Simulation summary

WC gives W2MoHfSi5 [#8] a density of states within about 0.2 eV of the Fermi level of 0.071 states/eV per atom. GGA-PBE predicts that SrFeCO2 [P4/mmm] (spins alternating (100) planes) has a density of states within about 0.4 eV of the Fermi level of 0.452 states/eV per atom, a largest spin moment on one atom of 1.810 μB and an energy relative to the ferromagnetic start of 69.86 meV per Fe atom.